DFT results

crystal & space group & theory & remark & result \\
\hline
YAgAl & P$\bar{6}$2m & r²SCAN & metallic, and in good metals electrons carry most of the heat & Wiedemann–Franz electronic thermal conductivity at 300 K 22 W/(m K); bulk modulus divided by modulus of rigidity 2.19; speed of longitudinal sound waves 4.80 km s⁻¹; shear wave velocity 2.56 km s⁻¹; average sound velocity 2.86 km s⁻¹; Θ$_{D}$ 307 K; theoretical minimum κ$_{L}$ 0.72 W/(m K) \\
SrZn$_{11}$ & I4$_{1}$/amd & r²SCAN & metallic, and in good metals electrons carry most of the heat & Wiedemann–Franz electronic thermal conductivity at 300 K 47 W/(m K); bulk modulus divided by modulus of rigidity 1.40; speed of longitudinal sound waves 4.76 km s⁻¹; shear wave velocity 2.88 km s⁻¹; average sound velocity 3.19 km s⁻¹; Θ$_{D}$ 377 K; theoretical minimum κ$_{L}$ 0.93 W/(m K) \\
Nb$_{2}$PtAu & P4/mmm & r²SCAN & metallic, and in good metals electrons carry most of the heat & Wiedemann–Franz electronic thermal conductivity at 300 K 50 W/(m K); bulk modulus divided by modulus of rigidity 2.39; speed of longitudinal sound waves 4.87 km s⁻¹; shear wave velocity 2.52 km s⁻¹; average sound velocity 2.82 km s⁻¹; Θ$_{D}$ 329 K; theoretical minimum κ$_{L}$ 0.84 W/(m K) \\
HfRh$_{2}$Cu & P4/mmm & r²SCAN & metallic, and in good metals electrons carry most of the heat & Wiedemann–Franz electronic thermal conductivity at 300 K 34 W/(m K); bulk modulus divided by modulus of rigidity 2.35; speed of longitudinal sound waves 5.07 km s⁻¹; shear wave velocity 2.64 km s⁻¹; average sound velocity 2.96 km s⁻¹; Θ$_{D}$ 360 K; theoretical minimum κ$_{L}$ 0.97 W/(m K) \\
Ta3Pd & Cmmm & r²SCAN & metallic, and in good metals electrons carry most of the heat & Wiedemann–Franz electronic thermal conductivity at 300 K 30 W/(m K); bulk modulus divided by modulus of rigidity 3.52; speed of longitudinal sound waves 4.26 km s⁻¹; shear wave velocity 1.93 km s⁻¹; average sound velocity 2.18 km s⁻¹; Θ$_{D}$ 252 K; theoretical minimum κ$_{L}$ 0.68 W/(m K) \\
SmAuSb$_{2}$ & P4/nmm & r2SCAN+rVV10 & metallic, and in good metals electrons carry most of the heat & electronic part of the thermal conductivity (WF law, r2SCAN, 300 K) 26 W/(m K); bulk modulus divided by modulus of rigidity 2.44; speed of longitudinal sound waves 3.52 km s⁻¹; shear wave velocity 1.81 km s⁻¹; average sound velocity 2.03 km s⁻¹; Θ$_{D}$ 208 K; theoretical minimum κ$_{L}$ 0.47 W/(m K) \\
CaLa$_{2}$PtAl$_{3}$Ge$_{2}$ & Amm2 & r²SCAN & metallic, and in good metals electrons carry most of the heat & Wiedemann–Franz electronic thermal conductivity at 300 K 5.6 W/(m K); bulk modulus divided by modulus of rigidity 1.87; speed of longitudinal sound waves 4.54 km s⁻¹; shear wave velocity 2.54 km s⁻¹; average sound velocity 2.83 km s⁻¹; Θ$_{D}$ 300 K; theoretical minimum κ$_{L}$ 0.68 W/(m K) \\
B2Co3Ho & P6/mmm & r²SCAN & metallic, and in good metals electrons carry most of the heat & Wiedemann–Franz electronic thermal conductivity at 300 K 44 W/(m K); bulk modulus divided by modulus of rigidity 1.50; speed of longitudinal sound waves 6.51 km s⁻¹; shear wave velocity 3.87 km s⁻¹; average sound velocity 4.29 km s⁻¹; Θ$_{D}$ 580 K; theoretical minimum κ$_{L}$ 1.6 W/(m K) \\
Zr$_{5}$Al$_{2}$C$_{3}$ & R$\bar{3}$m & r²SCAN & metallic, and in good metals electrons carry most of the heat & Wiedemann–Franz electronic thermal conductivity at 300 K 25 W/(m K); bulk modulus divided by modulus of rigidity 1.33; speed of longitudinal sound waves 7.20 km s⁻¹; shear wave velocity 4.41 km s⁻¹; average sound velocity 4.87 km s⁻¹; Θ$_{D}$ 569 K; theoretical minimum κ$_{L}$ 1.4 W/(m K) \\
La$_{3}$SnTe$_{2}$ & Immm & r2SCAN+rVV10 & metallic, and in good metals electrons carry most of the heat & electronic part of the thermal conductivity (WF law, r2SCAN, 300 K) 26 W/(m K); bulk modulus divided by modulus of rigidity 1.82; speed of longitudinal sound waves 3.90 km s⁻¹; shear wave velocity 2.20 km s⁻¹; average sound velocity 2.44 km s⁻¹; Θ$_{D}$ 224 K; theoretical minimum κ$_{L}$ 0.44 W/(m K) \\
CaBe2Ge2-type GdIr$_{2}$Si$_{2}$ & - & r²SCAN & metallic, and in good metals electrons carry most of the heat & electronic thermal conductivity at 300 K from the Wiedemann–Franz law (PBEsol) 16 W/(m K); bulk modulus divided by modulus of rigidity 2.58; speed of longitudinal sound waves 4.94 km s⁻¹; shear wave velocity 2.50 km s⁻¹; average sound velocity 2.80 km s⁻¹; Θ$_{D}$ 326 K; theoretical minimum κ$_{L}$ 0.84 W/(m K) \\
DyCuCd & P$\bar{6}$2m & r²SCAN & metallic, and in good metals electrons carry most of the heat & Wiedemann–Franz electronic thermal conductivity at 300 K 30 W/(m K); bulk modulus divided by modulus of rigidity 2.45; speed of longitudinal sound waves 3.68 km s⁻¹; shear wave velocity 1.89 km s⁻¹; average sound velocity 2.12 km s⁻¹; Θ$_{D}$ 231 K; theoretical minimum κ$_{L}$ 0.56 W/(m K) \\
WMoRuPt & Pmmm & r²SCAN & metallic, and in good metals electrons carry most of the heat & Wiedemann–Franz electronic thermal conductivity at 300 K 59 W/(m K); bulk modulus divided by modulus of rigidity 1.83; speed of longitudinal sound waves 5.82 km s⁻¹; shear wave velocity 3.27 km s⁻¹; average sound velocity 3.64 km s⁻¹; Θ$_{D}$ 440 K; theoretical minimum κ$_{L}$ 1.1 W/(m K) \\
CaLaSi$_{2}$ & Pmc2$_{1}$ & r²SCAN & metallic, and in good metals electrons carry most of the heat & Wiedemann–Franz electronic thermal conductivity at 300 K 7.1 W/(m K); bulk modulus divided by modulus of rigidity 1.47; speed of longitudinal sound waves 5.58 km s⁻¹; shear wave velocity 3.33 km s⁻¹; average sound velocity 3.69 km s⁻¹; Θ$_{D}$ 377 K; theoretical minimum κ$_{L}$ 0.80 W/(m K) \\
BaAu$_{2}$ZnGa & I$\bar{4}$m2 & r²SCAN & metallic, and in good metals electrons carry most of the heat & electronic thermal conductivity at 300 K from the Wiedemann–Franz law (PBEsol) 23 W/(m K); bulk modulus divided by modulus of rigidity 4.74; speed of longitudinal sound waves 2.92 km s⁻¹; shear wave velocity 1.19 km s⁻¹; average sound velocity 1.34 km s⁻¹; Θ$_{D}$ 141 K; theoretical minimum κ$_{L}$ 0.36 W/(m K) \\
La$_{3}$Te$_{2}$S & P$\bar{3}$m1 & r2SCAN+rVV10 & metallic, and in good metals electrons carry most of the heat & electronic part of the thermal conductivity (WF law, r2SCAN, 300 K) 16 W/(m K); bulk modulus divided by modulus of rigidity 2.19; speed of longitudinal sound waves 4.13 km s⁻¹; shear wave velocity 2.20 km s⁻¹; average sound velocity 2.46 km s⁻¹; Θ$_{D}$ 234 K; theoretical minimum κ$_{L}$ 0.48 W/(m K) \\
ScNi2Si2 & I4/mmm & r²SCAN & metallic, and in good metals electrons carry most of the heat & Wiedemann–Franz electronic thermal conductivity at 300 K 46 W/(m K); bulk modulus divided by modulus of rigidity 2.29; speed of longitudinal sound waves 6.82 km s⁻¹; shear wave velocity 3.58 km s⁻¹; average sound velocity 4.01 km s⁻¹; Θ$_{D}$ 498 K; theoretical minimum κ$_{L}$ 1.4 W/(m K) \\
ZrNb$_{2}$Si$_{2}$ & P4/mbm & r²SCAN & metallic, and in good metals electrons carry most of the heat & Wiedemann–Franz electronic thermal conductivity at 300 K 28 W/(m K); bulk modulus divided by modulus of rigidity 1.48; speed of longitudinal sound waves 7.18 km s⁻¹; shear wave velocity 4.28 km s⁻¹; average sound velocity 4.74 km s⁻¹; Θ$_{D}$ 552 K; theoretical minimum κ$_{L}$ 1.3 W/(m K) \\
SrZn$_{2}$ & Imma & r²SCAN & metallic, and in good metals electrons carry most of the heat & Wiedemann–Franz electronic thermal conductivity at 300 K 16 W/(m K); bulk modulus divided by modulus of rigidity 2.50; speed of longitudinal sound waves 3.43 km s⁻¹; shear wave velocity 1.75 km s⁻¹; average sound velocity 1.96 km s⁻¹; Θ$_{D}$ 205 K; theoretical minimum κ$_{L}$ 0.47 W/(m K) \\
La$_{6}$Pd$_{13}$Zn$_{4}$ & Im$\bar{3}$m & r²SCAN & metallic, and in good metals electrons carry most of the heat & Wiedemann–Franz electronic thermal conductivity at 300 K 17 W/(m K); bulk modulus divided by modulus of rigidity 2.92; speed of longitudinal sound waves 4.14 km s⁻¹; shear wave velocity 2.01 km s⁻¹; average sound velocity 2.26 km s⁻¹; Θ$_{D}$ 248 K; theoretical minimum κ$_{L}$ 0.62 W/(m K) \\
ScAgZn$_{2}$ & Fm$\bar{3}$m & r²SCAN & metallic, and in good metals electrons carry most of the heat & Wiedemann–Franz electronic thermal conductivity at 300 K 33 W/(m K); bulk modulus divided by modulus of rigidity 2.32; speed of longitudinal sound waves 4.58 km s⁻¹; shear wave velocity 2.40 km s⁻¹; average sound velocity 2.68 km s⁻¹; Θ$_{D}$ 314 K; theoretical minimum κ$_{L}$ 0.81 W/(m K) \\
La$_{3}$CoAl$_{3}$Si$_{2}$ & P$\bar{6}$2m & r²SCAN & metallic, and in good metals electrons carry most of the heat & Wiedemann–Franz electronic thermal conductivity at 300 K 11 W/(m K); bulk modulus divided by modulus of rigidity 1.65; speed of longitudinal sound waves 5.12 km s⁻¹; shear wave velocity 2.96 km s⁻¹; average sound velocity 3.29 km s⁻¹; Θ$_{D}$ 351 K; theoretical minimum κ$_{L}$ 0.79 W/(m K) \\
Au2DySi2 & I4/mmm & r²SCAN & metallic, and in good metals electrons carry most of the heat & Wiedemann–Franz electronic thermal conductivity at 300 K 40 W/(m K); bulk modulus divided by modulus of rigidity 2.64; speed of longitudinal sound waves 4.18 km s⁻¹; shear wave velocity 2.09 km s⁻¹; average sound velocity 2.35 km s⁻¹; Θ$_{D}$ 266 K; theoretical minimum κ$_{L}$ 0.67 W/(m K) \\
Mg3Pd4In2 & P-3m1 & r²SCAN & metallic, and in good metals electrons carry most of the heat & Wiedemann–Franz electronic thermal conductivity at 300 K 78 W/(m K); bulk modulus divided by modulus of rigidity 3.72; speed of longitudinal sound waves 4.25 km s⁻¹; shear wave velocity 1.89 km s⁻¹; average sound velocity 2.14 km s⁻¹; Θ$_{D}$ 247 K; theoretical minimum κ$_{L}$ 0.68 W/(m K) \\
Y$_{2}$ScMgN & P4/mmm & r²SCAN & metallic, and in good metals electrons carry most of the heat & electronic thermal conductivity at 300 K from the Wiedemann–Franz law (PBEsol) 14 W/(m K); bulk modulus divided by modulus of rigidity 1.39; speed of longitudinal sound waves 6.30 km s⁻¹; shear wave velocity 3.82 km s⁻¹; average sound velocity 4.22 km s⁻¹; Θ$_{D}$ 451 K; theoretical minimum κ$_{L}$ 1.0 W/(m K) \\
SrInGe & C2/m & r²SCAN & metallic, and in good metals electrons carry most of the heat & Wiedemann–Franz electronic thermal conductivity at 300 K 15 W/(m K); bulk modulus divided by modulus of rigidity 1.82; speed of longitudinal sound waves 3.67 km s⁻¹; shear wave velocity 2.07 km s⁻¹; average sound velocity 2.30 km s⁻¹; Θ$_{D}$ 228 K; theoretical minimum κ$_{L}$ 0.48 W/(m K) \\
Hf2MoPt & P4/mmm & r²SCAN & metallic, and in good metals electrons carry most of the heat & Wiedemann–Franz electronic thermal conductivity at 300 K 43 W/(m K); bulk modulus divided by modulus of rigidity 2.77; speed of longitudinal sound waves 4.27 km s⁻¹; shear wave velocity 2.11 km s⁻¹; average sound velocity 2.37 km s⁻¹; Θ$_{D}$ 269 K; theoretical minimum κ$_{L}$ 0.69 W/(m K) \\
Ta$_{2}$Mo$_{2}$C$_{3}$ & C2/m & r²SCAN & metallic, and in good metals electrons carry most of the heat & Wiedemann–Franz electronic thermal conductivity at 300 K 16 W/(m K); bulk modulus divided by modulus of rigidity 1.74; speed of longitudinal sound waves 6.12 km s⁻¹; shear wave velocity 3.49 km s⁻¹; average sound velocity 3.88 km s⁻¹; Θ$_{D}$ 506 K; theoretical minimum κ$_{L}$ 1.4 W/(m K) \\
W$_{5}$Mo$_{7}$ & P2/m & r²SCAN & metallic, and in good metals electrons carry most of the heat & Wiedemann–Franz electronic thermal conductivity at 300 K 130 W/(m K); bulk modulus divided by modulus of rigidity 2.06; speed of longitudinal sound waves 5.87 km s⁻¹; shear wave velocity 3.19 km s⁻¹; average sound velocity 3.56 km s⁻¹; Θ$_{D}$ 422 K; theoretical minimum κ$_{L}$ 1.1 W/(m K) \\
TaV$_{2}$Si$_{6}$ & C222 & r²SCAN & metallic, and in good metals electrons carry most of the heat & Wiedemann–Franz electronic thermal conductivity at 300 K 17 W/(m K); bulk modulus divided by modulus of rigidity 1.21; speed of longitudinal sound waves 7.94 km s⁻¹; shear wave velocity 4.98 km s⁻¹; average sound velocity 5.48 km s⁻¹; Θ$_{D}$ 691 K; theoretical minimum κ$_{L}$ 1.8 W/(m K) \\
Pd4CuGaP & P4/mmm & r²SCAN & metallic, and in good metals electrons carry most of the heat & electronic thermal conductivity at 300 K from the Wiedemann–Franz law (PBEsol) 62 W/(m K); bulk modulus divided by modulus of rigidity 3.53; speed of longitudinal sound waves 4.95 km s⁻¹; shear wave velocity 2.25 km s⁻¹; average sound velocity 2.53 km s⁻¹; Θ$_{D}$ 310 K; theoretical minimum κ$_{L}$ 0.89 W/(m K) \\
Ca$_{2}$Rh$_{3}$Si$_{5}$ & C2/c & r²SCAN & metallic, and in good metals electrons carry most of the heat & Wiedemann–Franz electronic thermal conductivity at 300 K 6.8 W/(m K); bulk modulus divided by modulus of rigidity 2.02; speed of longitudinal sound waves 6.48 km s⁻¹; shear wave velocity 3.53 km s⁻¹; average sound velocity 3.94 km s⁻¹; Θ$_{D}$ 462 K; theoretical minimum κ$_{L}$ 1.2 W/(m K) \\